HSE03 predicts that sulfur at the oxygen position (S_{O}) in BiPtCa4O (space group I4mm) (1 in 5) has a density of states within about 0.4 eV of the Fermi energy of 0.294 states/eV per atom. PBEsol predicts that a (010)-oriented GdSr2O4 surface (space group Pbam) (15.1 Å film) has a magnetic moment per atom of 0.86 Bohr magnetons per atom. PBEsol predicts that a (10-11)-oriented InPd6La2 surface (space group P-3m1) (15.5 Å film) has a surface formation energy of 1.20 J/m^2. WC predicts that a neutral Au vacancy in La5Ru2Au (space group Fmmm) (32-atom cell) has a density of states within about 0.4 eV of the Fermi energy of 0.940 states/eV per atom. PBEsol gives a (010)-oriented In6YLa5 surface (space group Immm) (7.7 Å film) a density of states within about 0.2 eV of the Fermi energy of 0.985 states/eV per atom. WC gives Mn substituting for Al in AlB2 (space group P6/mmm) (1 in 24) (remark: doubtful: it includes the strain energy of another functional's geometry) a substitution energy E_sub of -0.54 eV. PBEsol predicts that neutral platinum on the tantalum site (Pt_{Ta}) in Pt6VTa (space group P4/mmm) (32-atom cell) has a density of states within about 0.4 eV of the Fermi energy of 0.824 states/eV per atom, a spin polarisation in the vicinity of the Fermi level of 47.63 %, a M_tot per cell of 4.39 μB and a maximum site-projected spin moment of 1.585 μB. HSE06 gives Au4CuPd3 (space group Cmmm) (remark: doubtful: it includes the strain energy of another functional's geometry) an alloy formation enthalpy from the Cmmm parent compounds Pd3Cu5 and Pd3Au5 of -13.10 meV atom⁻¹. PBEsol predicts that TiCu2F6 (space group P-31m) has a median photon energy hν for optical transitions of 1.212 eV. r2SCAN predicts that Li2IrCl6 (space group R-3) has a density of states within about 0.4 eV of the Fermi energy of 0.480 states/eV per atom, a spin polarisation in the vicinity of the Fermi level of -48.82 % and a maximum site-projected spin moment of 0.559 μB. HISS predicts that a (100)-oriented Pt3YAs surface (space group I4mm) (8.0 Å film) has a density of states within about 0.2 eV of the Fermi energy of 0.435 states/eV per atom. HISS predicts that a (10-10)-oriented ZnMg5 surface (space group R32) (7.7 Å film) (remark: doubtful: it includes the strain energy of another functional's geometry) has a surface formation energy of 0.75 J/m^2. r2SCAN predicts that the (001) surface of YIrO4 (space group P21/c) (7.2 Å film) has a calculated band gap of 0.17 eV. r2SCAN predicts that In substituting for Pt in L10 CoPt (space group P4/mmm) (1 in 16) has an a-axis lattice constant of 2.687 Å, a cell length c of 3.740 Å, an average of the 12 shortest interatomic distances from the doping site of 2.734 Å and a change in average atomic volume of 1.167 %. r2SCAN gives a (10-10)-oriented Al6FeSi2 surface (space group P-62m) (17.3 Å film) a mean NN distance of 2.459 Å, a distance between the top and bottom atomic planes of the slab of 15.51 Å and a min. internuclear distance of 2.364 Å. PBEsol gives Ni4Nb2TiZrSi8 (space group I4mm) an average volume per atom of 13.8 Å³/atom. TM predicts that gallium at the zinc position (Ga_{Zn}) (site 2 of 4) in Zn8AuMg3 (space group R3m) (3.12% Ga) has a density of states within about 0.4 eV of the Fermi energy of 0.267 states/eV per atom. r2SCAN+D3(BJ)-ATM predicts that a (100)-oriented Cu2Ti surface (space group Cmcm) (3.9 Å film) has a surface formation energy of 2.30 J/m^2. PBEsol predicts that a (110)-oriented Ga3FeSc4 surface (space group P4/mmm) (11.3 Å film) has a surface formation energy of 1.58 J/m^2. HSE06 predicts that a (110)-oriented MoW2Nb2 surface (space group Fmm2) (7.8 Å film) has a WF of 3.97 eV. GW (G0W0 from r2SCAN) predicts that a (100)-oriented SrRbCl2Br surface (space group P4/mbm) (3.8 Å film) (remark: doubtful) has a calculated minimum direct energy gap of 7.654 eV. HSE06 predicts that a (100)-oriented CoFeTa4 surface (space group I422) (9.0 Å film) (remark: doubtful: the k-mesh, or the interpolation on it, may be too coarse) has a density of states within about 0.2 eV of the Fermi energy of 0.646 states/eV per atom. r2SCAN predicts that a (001)-oriented SnCu4Au4 surface (space group I4/m) (6.5 Å film) (remark: doubtful) has a density of states within about 0.2 eV of the Fermi energy of 0.411 states/eV per atom. WC gives lead at the zirconium position (Pb_{Zr}) (site 2 of 2) in Zr3SiO (space group Cmcm) (16.7% Pb) a density of states within about 0.4 eV of the Fermi energy of 0.549 states/eV per atom. r2SCAN+rVV10 predicts that the (110) surface of InGa2AlO6 (space group C2/c) (13.0 Å film) (remark: doubtful: it includes the strain energy of another functional's geometry) has a surface formation energy of 1.34 J/m^2. HSE06 gives GaO (space group Immm) a calculated band gap of 3.02 eV. r2SCAN predicts that a (110)-oriented ordered LaAs0.5Sb0.5 surface (space group P4/mmm) (18.9 Å film) has a mean NN distance of 3.125 Å, a distance between the top and bottom atomic planes of the slab of 16.34 Å and a min. internuclear distance of 2.997 Å. LDA predicts that ordered BaSn0.5Ge0.5 (space group Amm2) has a formation energy of -0.77 eV per atom. LDA gives silicon at the arsenic position (Si_{As}) (site 4 of 4) in ordered AlP0.5As0.5 (space group P1) (1 in 8) (remark: doubtful: the moment doesn't fit the electron count, so bands are partly filled on this k-mesh) a M_tot per cell of 0.545 μB and a maximum site-projected spin moment of 0.188 μB. BEEF-vdW gives scandium at the vanadium position (Sc_{V}) in V2CaO5 (space group Pmmn) (1 in 8) (remark: doubtful: the moment doesn't fit the electron count, so bands are partly filled on this k-mesh) a M_tot per cell of 0.647 μB and a maximum site-projected spin moment of 0.914 μB. r2SCAN predicts that hafnium at the magnesium position (Hf_{Mg}) in MoMgN2 (space group P6_3/mmc) (1 in 8) has an a-axis lattice constant of 2.948 Å, a cell length c of 10.48 Å, an average of the 6 shortest interatomic distances from the doping site of 2.162 Å and a change in average atomic volume of 2.237 %. r2SCAN gives a neutral Cr vacancy in MnCr2TeO8 (space group Cmmm) (24-atom cell) (remark: not the ground state; doubtful: the average over energy may be far from the value at the Fermi level itself, and can even change the other way) a spin polarisation in the vicinity of the Fermi level of 95.95 %.